Computed values

- clean RuO2(110) with adsorbed NH2, molecularly adsorbed at 0.85 per nm²: r²SCAN+rVV10 (remark: the slab's magnetism is unchecked; the slab's magnetism is probably much exaggerated) deformation energy of the surface 0.30 eV, deformation energy of the adsorbate 0.06 eV, interaction energy of the deformed adsorbate and surface -2.93 eV, nonlocal dispersion term of the adsorption energy -0.17 eV, zero-point energy change on adsorption 0.17 eV, highest harmonic wavenumber of the adsorbate 3574 cm-1
- near-interfacial Ge_i defect in a heterostructure of HfO2/SiO2 on Si0.75Ge0.25(001) epitaxially strained to Si, 2.3 Å into the amorphous SiO2 from interface 4, the lower (001) face of Si0.75Ge0.25 against SiO2, bonded to 3 O at charge +2, bonded to 1 H + 1 O + 1 Si at charge 0: hybrid DFT (HSE06) (remark: one site in one model; one charge is only metastable; the defect moves or rebonds away from this site; this method missed its lab check) transition level above valence band of Si0.75Ge0.25 (+2/0) -0.43 eV, transition level below conduction band of Si0.75Ge0.25 (+2/0) 1.35 eV, transition level above valence band of amorphous HfO2 (+2/0) 3.07 eV, transition level below conduction band of amorphous HfO2 (+2/0) 2.48 eV, transition level above valence band of amorphous SiO2 (+2/0) 3.68 eV, transition level below conduction band of amorphous SiO2 (+2/0) 3.80 eV
- rutile SnO2 (P42/mnm), Be on Sn's site, charge -2, Be relaxed off the site, no free-carrier scattering, 1e20 defects/cm³, averaged over directions: r²SCAN + T-matrix and Boltzmann transport (remark: this method missed its lab check on dopants that give free carriers; the defect's scattering is probably a little low) lattice thermal conductivity at 300 K (free paths limited by boundaries to 20 nm) 8.94 W/(m K), lattice thermal conductivity at 300 K (free paths limited by boundaries to 100 nm) 14.4 W/(m K), lattice thermal conductivity at 300 K (free paths limited by boundaries to 1000 nm) 21.1 W/(m K)
- a-InZnO (In:Zn = 2:1), In atom (bonded to 5 O; to 6 O without the defect; 3.23 Å from the defect) at interstitial H (charge -1; as H on metal; nearest metals In at 1.8 Å, In at 1.9 Å, Zn at 2.9 Å, In at 3.0 Å and In at 3.2 Å): DFT (r2SCAN) (remark: such values missed their lab check, which had only other elements; a learned potential made the glass; usually not the lowest form at this charge) quadrupole coupling C_Q of ¹¹⁵In -261 MHz, field-gradient asymmetry η 0.18
- a-GaZnO (Ga:Zn = 2:1), Ga atom (with a share of the trapped electrons; neighbours O at 1.90, 1.98, 2.03 and 2.18 Å; nearest metal Ga at 2.53 Å; 1.55 Å from the defect) at an O vacancy with one H 2.6 Å away (charge -1; as H on metal; the missing O was bonded to 3 Ga; the metals nearest to the vacant site are Ga at 1.4 Å, Ga at 1.6 Å, Ga at 2.2 Å, Ga at 3.4 Å and Zn at 3.4 Å): DFT (r2SCAN) (remark: a learned potential made the glass; metals trap two of the electrons) gain of s electrons in the atom's sphere (relative to the same atom without the defect) 0.09
- β-phase Si3N4(0001) with mixed surface termination, 6.0 NH2 plus 6.0 NH per nm², etch step (*N)SiF3 + HF(g) + HF(g) → *NH + HF(g) + SiF4(g) (HF breaking the last Si-N back bond, with a second HF as the proton's relay; once the site has reacted with 2 HF; the site also has a dative bond), 1.50 nm² surface cell: ωB97M-V//r²SCAN+rVV10 with a CCSD(T) cluster correction (remark: r2SCAN+rVV10 missed its lab check on barriers; a higher saddle may lie on the way; a lower path may exist; the reference surface relaxed to a lower form; the saddle covers only a later part of the step; the saddle covers only part of the step) reverse barrier (from the adsorbed products) 2.55 eV
- Mo(110), with half a layer of O in threefold hollows (2×1), one impact of a neutral 35 eV Ar atom, incident along the normal, aimed at a point 0.1 Å from the middle of the widest gap between the top atoms, on a line that passes 1.57 Å from Mo 0.1 Å below the top and 1.60 Å from Mo 0.1 Å below the top, slab at 0 K, depths below the host's highest atom, negative above it: r²SCAN molecular dynamics (remark: one trajectory, not a mean) distance from the projectile to its nearest atom (at 1 fs) 3.78 Å, distance from the projectile to its nearest atom (at 6 fs) 3.35 Å, distance from the projectile to its nearest atom (at 11 fs) 2.99 Å, distance from the projectile to its nearest atom (at 16 fs) 2.52 Å, distance from the projectile to its nearest atom (at 21.1 fs) 2.07 Å, distance from the projectile to its nearest atom (at 27.8 fs) 1.76 Å
- SiO2 on Si(001) with in-plane εxx = εyy = +1.5% (tensile), Si atom (bonded to 3 Si at 2.33 Å; 2.8 Å from the defect's centre; 8.5 Å into the Si from the other interface) at a Si vacancy (charge +1; spin moment 1 μB; 7.6 Å into the Si from the interface) in a stack: hybrid DFT (HSE06) (remark: one small model of the interface) intrinsic-atomic-orbital (IAO) charge of Si (ground state) 0.17 e
- HfF4(100) with one added HfF4 unit, reaction Hf(OCH3)* + 3 F* → HfF3(OCH3)(g) at the added Hf atom (originally bonded to 6 F), 1.52 nm² surface cell: rev-vdW-DF2//r²SCAN+rVV10 (remark: not checked against measurements) desorption energy of the etch product 1.55 eV
- Al3 Nb1 (I4/mmm), D0₂₂, ideal tension in [101], relaxed transverse and shear stresses: DFT (r2SCAN) transverse strain (along [010], at 15% tensile strain) -3.6 %, transverse strain (along [010], at 17.5% tensile strain) -5.0 %, transverse strain (along [010], at 20% tensile strain) -6.9 %
- ZnTe (F-43m), Al on Zn's site, charge +1, no free-carrier scattering, 1e20 defects/cm³: HSE06 (partly with r²SCAN force constants) + T-matrix and Boltzmann transport (remark: the same calculation in r2SCAN missed its lab check on dopants that give free carriers; the defect's scattering is probably a little low) reduction of the lattice thermal conductivity at 300 K 10 %, added thermal resistivity at 300 K 6.4 m K/kW
- amorphous 1:4:1 indium-gallium-zinc oxide, Zn atom (bonded to 3 O; to 4 O without the defect; 2.51 Å from the defect) at interstitial H (charge -1; as a hydroxyl; nearest metals Ga at 2.4 Å, Zn at 2.5 Å, Ga at 2.8 Å, In at 2.8 Å and Zn at 3.0 Å): HSE06 on r²SCAN geometries (remark: such values missed their lab check; a learned potential made the glass; metals trap two of the electrons, and in HSE06 such forms are almost never as stable as charge +1) quadrupole coupling C_Q of ⁶⁷Zn 22.7 MHz
- SiO2 (P41212), (001) surface, α-cristobalite structure, 20.7 Å slab, cut between atomic planes 0.79 Å apart, with O outermost on both sides, reconstructed in a cell of 4.97 × 9.94 Å, for the Si atom 1.23 Å below the outermost atom: DFT (r2SCAN) (remark: may depend on the slab's thickness; the slab may have begun to change phase, so it may depend on the thickness) Bader charge 3.23 e, shortest Si-O distance 1.594 Å
- monoclinic ZrO2, Ga_{Zr}–N_{O}, charge +3, spin 1/2, on the O site with 3 Zr at a mean 2.09 Å, about C1 symmetry, nucleus: Zr with 7 O at 2.07 to 2.31 Å, 3.26 Å from the atom with the most spin: hybrid DFT (HSE06) quadrupole coupling eQVzz/h of ⁹¹Zr -45.8 MHz, field-gradient asymmetry η 0.13, net spin on the atom (in its Voronoi cell) 0.012 electrons, net s spin on the atom (in its PAW sphere) 0.003 electrons, net p spin on the atom (in its PAW sphere) 0.002 electrons, net d spin on the atom (in its PAW sphere) 0.006 electrons
- H-terminated Si(100)-(2×1) (one H per dimer atom), etch step (*Si)2SiI2 → the surface without it + SiI2(g) (SiI2 leaving; once the site has reacted with 1 HI), 1.18 nm² surface cell: HSE06-D3(BJ)//r²SCAN+rVV10 with a ωB97M-V cluster correction (remark: r2SCAN+rVV10 missed its lab check on barriers; no saddle was found) activation barrier 3.50 eV
- substitutional W on the Cu site at the coincidence-site interface of Al-terminated θ-CuAl2(001) and O-terminated α-quartz SiO2(0001), Γ = 1/1.08 atoms/nm², 3:5 interface supercell, twisted by 15°, SiO2 lattice strained 3.5% and -0.4%: RPBE (remark: the same calculation in r2SCAN missed its lab check; an idealized interface, with no sites tried inside the SiO2; the partner has distorted; the conductor would break within itself first; the fracture surfaces are metastable; the bare oxygen-rich face may have a lower form) Rice-Wang change in the work of separation per solute atom (negative if embrittling) (solute on the CuAl2 fracture surface) 0.63 eV
- Si vacancy near the SiO2/4H-SiC interface on the polar faces (model 3), 4H-SiC(0001) Si face against SiO2, interface 1, 5.8 Å into the 4H-SiC, 4 C nearest neighbours: DFT (r2SCAN) (remark: one site in one model; the defect moves or rebonds away from this site; includes a wider rearrangement of the stack; the same calculation in HSE06 missed its lab check) effective correlation energy U (charge +1) 0.71 eV, effective correlation energy U (charge 0) -0.24 eV
- Pt substituting for Ir in amorphous Ir45Ta55, arithmetic mean over sites: DFT (r2SCAN) (remark: not checked against measurements; a learned potential made the glass; only 2 sites gave a value; sites were chosen for an easy hop of the host's atom) binding energy to a neighbouring Ir vacancy (positive if they attract) 0.06 eV, barrier to hop into a neighbouring Ir vacancy 0.96 eV
- amorphous 2:3:1 indium-gallium-zinc oxide, Zn atom (bonded to 4 O; 3.73 Å from the defect) at interstitial H (charge -1; as a hydroxyl; nearest metals Zn at 2.4 Å, Ga at 2.6 Å, In at 2.7 Å, In at 2.8 Å and Ga at 3.0 Å): DFT (r2SCAN) (remark: such values missed their lab check; a learned potential made the glass; it may ionize in a larger cell; metals trap two of the electrons, and in HSE06 such forms are almost never as stable as charge +1) quadrupole coupling C_Q of ⁶⁷Zn 21.5 MHz, field-gradient asymmetry η 0.52
- the gas-phase protolysis WO2Cl2 + CH3C(O)OH → WO2(CH3C(O)O)Cl + HCl: transition-state theory with Eckart tunneling on r²SCAN-D4//ωB97X-D3(BJ) (remark: the same calculation in ωB97M-V missed its lab check on rates; a lower saddle may exist) log10 of the rate constant in cm³ molecule⁻¹ s⁻¹ (100 °C, high-pressure limit) -17.9, log10 of the rate constant in cm³ molecule⁻¹ s⁻¹ (200 °C, high-pressure limit) -17.3, log10 of the rate constant in cm³ molecule⁻¹ s⁻¹ (300 °C, high-pressure limit) -16.8, log10 of the rate constant in cm³ molecule⁻¹ s⁻¹ (400 °C, high-pressure limit) -16.5
- orthorhombic (oIII, Pca2_1) Hf0.5Zr0.5O2 with 3.12% of its oxygen sites left vacant without charge compensation, (111) film, in-plane biaxial strain 0%, a single quasi-random Hf16Zr16O62 configuration, best (lowest) unconstrained path found for reversing P in 32 f.u.: r²SCAN+rVV10 (remark: not checked against measurements; a path that begins at a vacancy wasn't tried) switching barrier 53.8 meV per formula unit
- amorphous Ga-Zn oxide (Ga:Zn = 1:2), Zn atom (bonded to 4 O; 3.95 Å from the defect) at an O vacancy (charge +2; the missing O was bonded to 1 Ga and 2 Zn; nearest metals Zn at 1.7 Å, Ga at 2.6 Å, Zn at 3.1 Å, Zn at 3.2 Å and Ga at 3.3 Å): HSE06 on r²SCAN geometries (remark: such values missed their lab check; a learned potential made the glass) quadrupole coupling C_Q of ⁶⁷Zn 48.5 MHz
- F_O in amorphous In-Zn oxide (In:Zn = 1:3), local environment of the original O: three In–O bonds (2.08, 2.11, 2.35 Å), one Zn–O bond (2.15 Å): DD-PBE0 (remark: a learned potential made the glass; not checked against measurements; one site in one model) Fermi level, counted upwards from the conduction band minimum, at which the ion takes two electrons and parts into a neutral O vacancy and a distant ion (charge +1) 0.27 eV
- B2 Hf1 (P6/mmm), one Cl atom captured by the B monovacancy, Cl coordinated by 1 B, vacancy formation energy included, Cl from HCl releasing H2, removed B referenced to elemental B: PBEsol on rescaled r²SCAN geometries (remark: not checked against measurements) solution energy (without zero-point energy) 9.53 eV, solution energy (with zero-point energy from r2SCAN) 9.55 eV